Simulation summary

Q: What does DFT-PBEsol give for a neutral vacancy on the tantalum sublattice in ordered Ta0.125Nb0.875 [I4/mmm, No. 139] (cell size N_atoms = 32)?
A: The DOS near EF (about ±0.4 eV) is 1.350 states/eV per atom.

Q: What does DFT (r2SCAN) give for a substitutional germanium impurity at the indium site in Ti5In2N3 [R-3m, No. 166] (1/8 substitution)?
A: The DOS near EF (about ±0.4 eV) is 0.505 states/eV per atom.

Task: estimate the DFT-PBEsol result for a substitutional gallium impurity at the tin site in In3Sn [I4/mmm, No. 139] (1/8 substitution) (remark: doubtful).
Answer: DOS near EF (about ±0.4 eV) 0.410 states/eV per atom

Q: What does TM give for Ti3TaN [Pm-3m]?
A: The DOS near EF (about ±0.4 eV) is 0.631 states/eV per atom.

Task: estimate the DFT (LDA) result for a substitutional antimony impurity at the nitrogen site in Ga4NPAs2 [Pmm2, No. 25] (1/4 substitution) (remark: doubtful: the average over energy may be far from the value at the Fermi level itself, and can even change the other way).
Answer: DOS near EF (about ±0.4 eV) 0.056 states/eV per atom

Q: What does r2SCAN+D3(BJ) give for Sc3PdGaSn [I4/mmm]?
A: The DOS near EF (about ±0.4 eV) is 0.715 states/eV per atom and the mixing energy relative to Sc3PdGa2 and Sc3PdSn2 in the P4/mmm structure is 23.90 meV/atom.

Task: estimate the TM result for W2Ru3Co3 [P-6m2, No. 187].
Answer: DOS near EF (about ±0.4 eV) 0.882 states/eV per atom

Q: What does HISS give for Sc5SiTe5 [C2/m, No. 12]?
A: The DOS near EF (about ±0.4 eV) is 0.237 states/eV per atom.

Task: estimate the DFT (LDA) result for neutral interstitial oxygen in Ba2MgSbO6 [Fm-3m, No. 225] (cell size N_atoms = 30).
Answer: DOS near EF (about ±0.4 eV) 0.556 states/eV per atom

Q: What does optB88-vdW give for neutral hydrogen at an interstitial site in Mg14YSn [P-6m2, No. 187] (cell size N_atoms = 32)?
A: The DOS near EF (about ±0.4 eV) is 0.490 states/eV per atom.

Q: What does SOGGA give for SnAsTe3 [P-1, No. 2]?
A: The DOS near EF (about ±0.4 eV) is 0.379 states/eV per atom.

Q: What does DFT-PBEsol give for Co3NiCu2 [Pm, No. 6]?
A: The DOS near EF (about ±0.4 eV) is 1.131 states/eV per atom, the spin polarisation near the Fermi level is -69.53 %, the VRH shear modulus G is 87.87 GPa, the modulus of elasticity (Hill average) is 231.1 GPa, the largest single-site spin moment (m_max) is 1.707 μ_B and the isotropic Poisson ratio (VRH) is 0.315.

Q: What does r2SCAN+D3(BJ) give for a neutral vacancy on the titanium sublattice in Ti3Cu [Pm-3n, No. 223] (cell size N_atoms = 32)?
A: The DOS near EF (about ±0.4 eV) is 1.134 states/eV per atom.

Task: estimate the hybrid DFT (HSE06) result for Ta substituting for Ti (site 3 of 3) in Ti3VAl2C2 [P-3m1] (16.7% Ta).
Answer: DOS near EF (about ±0.4 eV) 0.287 states/eV per atom

Task: estimate the r2SCAN+rVV10 result for a substitutional silver impurity at the cobalt site (12-fold site) in Co2Al5 [P6_3/mmc, No. 194] (1/8 substitution).
Answer: DOS near EF (about ±0.4 eV) 0.277 states/eV per atom

Task: estimate the DFT-PBEsol result for NiAs-type cobalt monoantimonide.
Answer: DOS near EF (about ±0.4 eV) 0.711 states/eV per atom